Calculated properties

## LiNbO3-type zinc metastannate
r²SCAN results
mean Bader basin volume (Zn): 9.3 Å³
mean Bader basin volume (Sn): 9.9 Å³
mean Bader basin volume (O): 12.3 Å³

## tetragonal Y₂SnSi₂ [P4/mbm]
r²SCAN results
mean Bader basin volume (Y): 16.4 Å³
mean Bader basin volume (Sn): 29.1 Å³
mean Bader basin volume (Si): 24.8 Å³

## CaV2F12 [P-1]
r²SCAN+rVV10 results
mean Bader basin volume (Ca): 11.9 Å³
mean Bader basin volume (V): 5.7 Å³
mean Bader basin volume (F): 14.6 Å³

## hexagonal magnesium oxide [P6₃/mmc]
r²SCAN results
mean Bader basin volume (Mg): 4.5 Å³
mean Bader basin volume (O): 14.2 Å³

## monoclinic CsTl₂SF [P2₁/m]
r²SCAN+rVV10 results
mean Bader basin volume (Cs): 36.5 Å³
mean Bader basin volume (Tl): 33.6 Å³
mean Bader basin volume (S): 29.8 Å³
mean Bader basin volume (F): 17.2 Å³

## cubic CaPdAgIn [F-43m]
r²SCAN results
mean Bader basin volume (Ca): 12.6 Å³
mean Bader basin volume (Pd): 23.9 Å³
mean Bader basin volume (Ag): 22.4 Å³
mean Bader basin volume (In): 21.8 Å³

## V2Pd9Sn [P4/mmm]
r²SCAN results
mean Bader basin volume (V): 10.2 Å³
mean Bader basin volume (Pd): 16.1 Å³
mean Bader basin volume (Sn): 15.3 Å³

## monoclinic CsTlThTe₃ [P2₁/m]
r²SCAN+rVV10 results
mean Bader basin volume (Cs): 40.2 Å³
mean Bader basin volume (Tl): 32.3 Å³
mean Bader basin volume (Th): 24.3 Å³
mean Bader basin volume (Te): 50.3 Å³

## tetragonal MgPd₄PtSb [P4/mmm]
r²SCAN results
mean Bader basin volume (Mg): 5.3 Å³
mean Bader basin volume (Pd): 18.4 Å³
mean Bader basin volume (Pt): 21.0 Å³
mean Bader basin volume (Sb): 18.3 Å³

## monoclinic CsAg₂IBr₂ [P2₁/m]
r²SCAN+rVV10 results
mean Bader basin volume (Cs): 38.9 Å³
mean Bader basin volume (Ag): 21.1 Å³
mean Bader basin volume (I): 43.9 Å³
mean Bader basin volume (Br): 37.6 Å³

## cubic CuCo₄S₈ [F-43m]
r²SCAN results
mean Bader basin volume (Cu): 13.0 Å³
mean Bader basin volume (Co): 9.0 Å³
mean Bader basin volume (S): 19.6 Å³

## La4Sb3Te [P2/c]
r²SCAN+rVV10 results
mean Bader basin volume (La): 24.5 Å³
mean Bader basin volume (Sb): 44.8 Å³
mean Bader basin volume (Te): 43.9 Å³

## monoclinic MgMn₄Cr₂O₁₂ [C2]
r²SCAN+U+rVV10 results
mean Bader basin volume (Mg): 5.2 Å³
mean Bader basin volume (Mn): 6.8 Å³
mean Bader basin volume (Cr): 7.6 Å³
mean Bader basin volume (O): 13.0 Å³

## monoclinic Cs₂CoTeO₆ [C2/m]
r²SCAN+U results
mean Bader basin volume (Cs): 35.8 Å³
mean Bader basin volume (Co): 7.1 Å³
mean Bader basin volume (Te): 9.2 Å³
mean Bader basin volume (O): 16.0 Å³

## orthorhombic Ba₃Ga₂SnSi [Imm2]
r²SCAN results
mean Bader basin volume (Ba): 31.5 Å³
mean Bader basin volume (Ga): 26.6 Å³
mean Bader basin volume (Sn): 43.8 Å³
mean Bader basin volume (Si): 38.6 Å³

## orthorhombic Y₆Mg₅In [Cmmm]
r²SCAN results
mean Bader basin volume (Y): 22.5 Å³
mean Bader basin volume (Mg): 29.8 Å³
mean Bader basin volume (In): 44.8 Å³

## monoclinic RbGeIBr₂ [P2₁/m]
r²SCAN+rVV10 results
mean Bader basin volume (Rb): 28.5 Å³
mean Bader basin volume (Ge): 23.3 Å³
mean Bader basin volume (I): 49.5 Å³
mean Bader basin volume (Br): 38.7 Å³

## monoclinic SrCa₂SnTe₄ [P2/m]
r²SCAN+rVV10 results
mean Bader basin volume (Sr): 20.0 Å³
mean Bader basin volume (Ca): 15.0 Å³
mean Bader basin volume (Sn): 26.3 Å³
mean Bader basin volume (Te): 47.8 Å³

## monoclinic RhTi₄S₈ [C2/m]
r²SCAN results
mean Bader basin volume (Rh): 14.4 Å³
mean Bader basin volume (Ti): 8.9 Å³
mean Bader basin volume (S): 22.6 Å³

## Ca4IrO6 [R-3c]
r²SCAN results
mean Bader basin volume (Ca): 11.7 Å³
mean Bader basin volume (Ir): 11.6 Å³
mean Bader basin volume (O): 13.6 Å³

## cubic MgRh₄Se₈ [F-43m]
r²SCAN results
mean Bader basin volume (Mg): 7.0 Å³
mean Bader basin volume (Rh): 15.6 Å³
mean Bader basin volume (Se): 27.4 Å³

## MnZr4S8 [R-3m]
r²SCAN results
mean Bader basin volume (Mn): 11.5 Å³
mean Bader basin volume (Zr): 12.7 Å³
mean Bader basin volume (S): 27.1 Å³

## triclinic C₁₂H₁₇FN₂O₃ [P-1]
r²SCAN+rVV10 results
mean Bader basin volume (C): 7.5 Å³
mean Bader basin volume (H): 6.5 Å³
mean Bader basin volume (O): 16.6 Å³
mean Bader basin volume (N): 12.1 Å³
mean Bader basin volume (F): 16.2 Å³

## orthorhombic PtSn(NH₃)₄Cl₆ [Cmce]
r²SCAN+rVV10 results
mean Bader basin volume (Pt): 23.5 Å³
mean Bader basin volume (Sn): 12.3 Å³
mean Bader basin volume (N): 13.9 Å³
mean Bader basin volume (H): 3.5 Å³
mean Bader basin volume (Cl): 31.3 Å³

## monoclinic CeAsO₃ [P2₁/m]
r²SCAN+U results
mean Bader basin volume (Ce): 17.4 Å³
mean Bader basin volume (As): 12.4 Å³
mean Bader basin volume (O): 13.2 Å³

## orthorhombic EuAg₂ [Imma]
r²SCAN results
mean Bader basin volume (Eu): 21.7 Å³
mean Bader basin volume (Ag): 25.5 Å³

## triclinic C₂₆H₄₆Si₂ [P-1]
r²SCAN+rVV10 results
mean Bader basin volume (Si): 4.4 Å³
mean Bader basin volume (C): 10.6 Å³
mean Bader basin volume (H): 6.8 Å³

## CuInSe2 [P3m1]
r²SCAN+rVV10 results
mean Bader basin volume (Cu): 15.5 Å³
mean Bader basin volume (In): 21.4 Å³
mean Bader basin volume (Se): 30.0 Å³

## cubic Li₂AgPb [F-43m]
r²SCAN results
mean Bader basin volume (Li): 4.0 Å³
mean Bader basin volume (Ag): 28.9 Å³
mean Bader basin volume (Pb): 37.9 Å³

## HfZr5In4 [P4/mmm]
r²SCAN results
mean Bader basin volume (Hf): 22.1 Å³
mean Bader basin volume (Zr): 19.4 Å³
mean Bader basin volume (In): 25.9 Å³

## tetragonal HfPdIn₅ [P4/mmm]
r²SCAN results
mean Bader basin volume (Hf): 18.1 Å³
mean Bader basin volume (Pd): 20.6 Å³
mean Bader basin volume (In): 23.2 Å³

## Hf6CoSb2 [P-62m]
r²SCAN results
mean Bader basin volume (Hf): 17.5 Å³
mean Bader basin volume (Co): 20.5 Å³
mean Bader basin volume (Sb): 29.1 Å³